Q: What does r2SCAN give for Hf₃Sb₂ (space group I4/mmm, tetragonal)?
A: The shear elastic modulus is 58 GPa and the Young modulus is 146 GPa.